- diamond cubic Si in Fd-3m, Sb on Si's site next to Te on Si's site, charge 0, spin 1/2, about C3v symmetry, nucleus: Sb with 3 Si at 2.54 Å and 1 Te at 3.25 Å, part of the defect, 4.05 Å from the atom with the most spin: r2SCAN on HSE06 geometries (remark: the cell is far too small for this state; rough, as it's sensitive to the k-mesh; the isotropic part lacks core polarization; in a test radical the isotropic part was over 25% off the all-electron value) isotropic ¹²¹Sb hyperfine coupling constant -7.89 MHz, anisotropic ¹²¹Sb hyperfine constant b (A∥ = a + 2b) 2.00 MHz